Calculated properties

| Crystal | Space group | System | Functional | Remark | Result |
|---|---|---|---|---|---|
| 4H-SiC | P63mc | Zr on Si's site, 4H polytype, charge 0, on the Si site with 4 C at 1.88 to 1.89 Å | r2SCAN | - | Bader charge of C (mean over 4 atoms 2.1 Å from the defect's centre) -2.58 e; Bader charge of C (one atom 3.0 Å from the defect's centre) -2.71 e; Bader charge of Si (mean over 9 atoms 3.1 Å from the defect's centre) 2.75 e; Bader charge of Si (one atom 3.2 Å from the defect's centre) 2.73 e; Bader charge of C (mean over 2 atoms 3.6 Å from the defect's centre) -2.73 e; Bader charge of Si (one atom 4.9 Å from the defect's centre) 2.72 e |
| bare monoclinic HfO2(-111) | - | C atom (bonded to H, O and 2 C) of intact adsorbed iPrOH, coverage 0.76 per nm² | r2SCAN on r2SCAN+rVV10 geometries | - | Bader charge of C (ground state) 0.49 e; Bader charge of C (with the core hole, counting its charge) -0.58 e; adsorbate's gain of Bader electrons with the core hole (which overstates the charge transfer) 0.14 |
| unpassivated silicon (100) in the p(2×2) tilted-dimer structure | - | C atom (bonded to 3 C) of intact adsorbed Pt(MeCp)Me3, surface coverage 0.85 nm⁻² | r2SCAN on r2SCAN+rVV10 geometries | partly dissociated, with a bond stretched by over 18%; at best metastable, as a reacted form is lower; less sure, as electrons probably drifted into a level that the hole pulls down | Bader charge of C (with the core hole, counting its charge) -1.22 e; adsorbate's gain of Bader electrons with the core hole (which overstates the charge transfer) 0.24 |
| clean Co(0001) | - | C atom (in CH3In; bonded to 3 H and In) of reacted InMe3 (split into CH3In (on Co) and 2 × CH3 (on Co)), surface coverage 1.19 nm⁻² | r2SCAN on r2SCAN+rVV10 geometries | other products may be lower | Bader charge of C (ground state) -0.36 e |
| hydroxylated m-ZrO₂(1̄11) at a bridging OH coverage of 4.5 nm⁻² | - | C atom (in C12H33HfN4; bonded to 2 H, N and C; one of 4 alike) of reacted Hf(NEtMe)4 (turned into C12H33HfN4 (with H from the slab, on O and Zr)), surface coverage 0.75 nm⁻² | r2SCAN on r2SCAN+rVV10 geometries | other products may be lower | Bader charge of C (ground state) 0.40 e; Bader charge of C (with the core hole, counting its charge) -0.72 e; adsorbate's gain of Bader electrons with the core hole (which overstates the charge transfer) 0.14; range of the initial-state C 1s shifts over the like atoms (highest less lowest) 0.25 eV |
| clean Ir(111) | - | C atom (bonded to 3 F and C; C-F 1.34 to 1.35 Å, C-C 1.53 Å) of intact adsorbed hexafluoroacetylacetone (enol), surface coverage 0.98 nm⁻² | r2SCAN on r2SCAN+rVV10 geometries | - | Bader charge of C (ground state) 1.85 e; Bader charge of C (with the core hole, counting its charge) 0.86 e; adsorbate's gain of Bader electrons with the core hole (which overstates the charge transfer) 0.65 |
| bare α-Al2O3(0001) | - | C atom (bonded to 3 H and C; one of 2 alike) of intact adsorbed iPrOH, coverage 0.73 per nm² | r2SCAN on r2SCAN+rVV10 geometries | - | Bader charge of C (ground state) 0.01 e; Bader charge of C (with the core hole, counting its charge) -1.14 e; adsorbate's gain of Bader electrons with the core hole (which overstates the charge transfer) 0.07; range of the initial-state C 1s shifts over the like atoms (highest less lowest) 0.18 eV |
| bare (100) face of TiN | - | C atom (in C2H6N; bonded to 3 H and N; one of 2 alike) of the adsorbed product of the step Hf(NMe2)4 → Hf(NMe2)3* + NMe2*, surface coverage 0.86 nm⁻² | r2SCAN on r2SCAN+rVV10 geometries | the program warned about the relaxation's electronic state; the product may have lower forms | Bader charge of C (ground state) 0.44 e; range of the initial-state C 1s shifts over the like atoms (highest less lowest) 0.07 eV |